Computed values

Within r²SCAN, InB3P2Sb2 (space group P3m1) (remark: without LO-TO splitting) is found to have a highest zone-center phonon of 692 cm-1. Ga4AlAs3N2 (space group C2) (at a pressure of 4 GPa) was studied in HSE (remark: without LO-TO splitting), where its highest zone-center phonon equals 625 cm-1. Within PET-MAD-S 1.6 (machine-learned potential), NbCoMo4 (space group Cmm2) (remark: without LO-TO splitting) is found to have a highest zone-center phonon of 228 cm-1. Hf2Mn3Ir intermetallic (space group R-3m) ((11-20) biaxial strain, ε = -1%) was studied in SevenNet-0 (machine-learned potential) (remark: not the ground state; doubtful: it relaxed to a cell whose proportions differ from the given one's by over 8%; without LO-TO splitting), where its highest zone-center phonon equals 311 cm-1. In2Ga2BSb5 (space group I-4m2) was studied in GGA-PBEsol (remark: without LO-TO splitting), where its highest zone-center phonon equals 443 cm-1. Within r²SCAN, LiRhS2 (space group P-3m1) (remark: without LO-TO splitting) is found to have a highest zone-center phonon of 324 cm-1. Within r²SCAN, the lithium scandium bismuth telluride Li2ScBiTe4 (space group P2/m) (lattice parameters set to Li2YBiTe4 values) (remark: without LO-TO splitting) is found to have a highest zone-center phonon of 221 cm-1. InGa3P2As2 (space group R3m) (+1.12% shear strain between [0001] and [1-100]) was studied in HSE (remark: without LO-TO splitting), where its highest zone-center phonon equals 368 cm-1. Within r²SCAN+D3(BJ)-ATM, CaHgO2 (space group P63/mmc) (remark: without LO-TO splitting) is found to have a highest zone-center phonon of 741 cm-1. Within PET-OMat-S (machine-learned potential), NbIrCo intermetallic (space group P63/mmc) (ε_[11-20] = +2.4%, uniaxial) (remark: without LO-TO splitting) is found to have a highest zone-center phonon of 230 cm-1. Within PET-OMAD-S (machine-learned potential), Pd2AuZn3 intermetallic (space group P4/mmm) (+1.5% biaxial strain parallel to (001), zero out-of-plane strain) (remark: without LO-TO splitting) is found to have a highest zone-center phonon of 189 cm-1. TiCoGe (space group P-62m) (-1.2% uniaxial strain along [11-20]) was studied in GGA-PBEsol (remark: without LO-TO splitting), where its highest zone-center phonon equals 325 cm-1. Ga2Si2O7 (space group C2/m) (lattice parameters set to Al2Si2O7 values) was studied in r²SCAN (remark: without LO-TO splitting), where its highest zone-center phonon equals 1291 cm-1. Within PET-MAD-S 1.6 (machine-learned potential), WPdPt intermetallic (space group Cmcm) ((100) biaxial strain, ε = +2.4%) (remark: without LO-TO splitting) is found to have a highest zone-center phonon of 218 cm-1. Ba4Pb2BiAsSb2 (space group Pm) (lattice parameters set to Ba4Hg2BiAsSb2 values) was studied in PET-MAD-S 1.6 (machine-learned potential) (remark: without LO-TO splitting), where its highest zone-center phonon equals 166 cm-1. ordered Cd0.2Hg0.4Zn0.4Te (space group R3m) was studied in PET-MAD-S 1.6 (machine-learned potential) (remark: without LO-TO splitting), where its highest zone-center phonon equals 188 cm-1. Within HSE06+D3(BJ), 2H-NbSe2 ((0001) biaxial strain, ε = +4.5%) (remark: without LO-TO splitting) is found to have a highest zone-center phonon of 286 cm-1. Ba2AlTaO6 (space group Fm-3m) (at 5 GPa) was studied in GGA-PBEsol (remark: without LO-TO splitting), where its highest zone-center phonon equals 812 cm-1. the lithium niobium oxide Li3NbO4 (space group I4/mmm) ((110) biaxial strain, ε = -0.75%) was studied in r²SCAN (remark: without LO-TO splitting), where its highest zone-center phonon equals 700 cm-1. Within GGA-PBEsol, ordered Ta5Mo0.5W0.5 (space group C2/m) ((001) biaxial strain, ε = +0.75%) (remark: without LO-TO splitting) is found to have a highest zone-center phonon of 200 cm-1. ordered Cs0.5Rb0.5AlS2 (space group C2) (ε_[010] = -2%, uniaxial) was studied in GGA-PBEsol (remark: without LO-TO splitting), where its highest zone-center phonon equals 519 cm-1. Within GGA-PBEsol, ScTiFe4 intermetallic (space group F-43m) (remark: doubtful; without LO-TO splitting) is found to have a highest zone-center phonon of 385 cm-1. Within PET-OMat-S (machine-learned potential), Hg4SiGe3Te4 (space group P3m1) (-1.5% biaxial strain in the (0001) plane) (remark: without LO-TO splitting) is found to have a highest zone-center phonon of 230 cm-1. ordered Ta0.5Nb0.5Al2 (space group F-43m) was studied in PET-MAD-S 1.6 (machine-learned potential) (remark: without LO-TO splitting), where its highest zone-center phonon equals 579 cm-1.